FeTa2S6 [Cm] by rVV10 => enthalpy of formation -1.0 eV per atom
trigonal HfTe₆Ti₂ [P3̄1c] by MACE-MPA-0 (machine-learned potential) (remark: doubtful: it includes the strain energy of another functional's geometry) => enthalpy of formation -0.8 eV per atom
Ag2TeI4 [I4/m] by DFT (r2SCAN) => enthalpy of formation -0.3 eV per atom
Sc3In2Te6 [C2/m] by PET-OMat-S (machine-learned potential) => enthalpy of formation -0.9 eV per atom
trigonal AlO₃Si [P3̄1m] by DFT (r2SCAN) => enthalpy of formation -2.9 eV per atom
ZrTiNbSb [I4/mmm] by WC (remark: doubtful: it includes the strain energy of another functional's geometry) => enthalpy of formation -0.4 eV per atom
monoclinic HgMg₂S₂Se₂Zn [C2] by WC => enthalpy of formation -0.9 eV per atom
tetragonal La₄PSSe₂ [I4/mmm] by hybrid DFT (HSE06) => enthalpy of formation -2.2 eV per atom
hexagonal GeIrZn₂ [P6₃/mmc] by DFT-PBEsol => enthalpy of formation -0.2 eV per atom
triclinic Cd₅HgS₂Se₄ [P1] by PET-OMAD-S (machine-learned potential) => enthalpy of formation -0.5 eV per atom
monoclinic LaO₈Sc₂Y [Cm] by r2SCAN-L (remark: doubtful: it includes the strain energy of another functional's geometry) => enthalpy of formation -3.0 eV per atom
tetragonal AlNb₃Ru₄ [P4/mmm] by DFT-PBEsol => enthalpy of formation -0.4 eV per atom